DFT-HSE06 predicts that a Si atom occupying an In lattice site adjacent to a P vacancy in zinc-blende InP in F-43m, #216 (charge +1, spin 1/2, about Cs symmetry, nucleus: In with 4 P at 2.54 to 2.60 Å, 4.02 Å from the atom with the most spin) (remark: the isotropic part lacks core polarization) has an A(¹¹⁵In) principal value (smallest in magnitude) of 137 MHz, an A(¹¹⁵In) principal value (second largest in magnitude) of 139 MHz and a principal ¹¹⁵In hyperfine coupling constant of largest magnitude of 180 MHz.